First-principles data

compound; space group; case; experiment; functional; result
BiTa7O19; P-6c2, No. 188; -; -; r2SCAN meta-GGA; "cutoff MFP giving half of the total lattice thermal conductivity at 300 K by the BTE with the r2SCAN meta-GGA 2.8 nm; fractional four-phonon contribution to the inverse lifetime of heat-carrying phonons at 300 K from Boltzmann transport theory at the r2SCAN level 18.4 %"
Cu6ThO8; Fm-3m, No. 225; temperature: 300, grain: 50; -; Boltzmann equation in PET-OMat, on a structure that the potential relaxed and DFT didn't; "relative coherence contribution to the lattice thermal conductivity at 300 K (BTE, machine-learned potential) 3.26 %; relative weight of the four-phonon channel in the scattering of phonons that carry heat, from MLIP-based Boltzmann transport at 300 K 4.2 %; cutoff MFP giving half of the total lattice thermal conductivity at 300 K by the BTE with a machine-learned force field 77.0 nm; a-axis lattice thermal conductivity at 300 K (BTE, machine-learned potential) 9.50 W m⁻¹ K⁻¹; phononic thermal conductivity κ_ph parallel to the crystallographic b axis at 300 K from the BTE with a machine learning potential (MLP) 9.50 W m⁻¹ K⁻¹; lattice thermal conductivity along the c axis at 300 K (BTE, MLIP) 9.50 W m⁻¹ K⁻¹"
rock-salt GaN; Fm-3m; -; "GaN (P63mc): shear modulus 118 GPa; GaN (hexagonal, P63mc): Young's modulus 305 GPa (Voigt average of measured single-crystal stiffnesses)"; r2SCAN meta-GGA; "rigidity modulus 163 GPa; modulus of elasticity in tension 400 GPa"
Ba3Hf2TiS9; P63/mmc, No. 194; -; -; Meep, on r2SCAN with the gap of HSE06; "WGP ER (λ = 248 nm) 17.7 dB; WGP transmission T (λ = 248 nm) 49 %"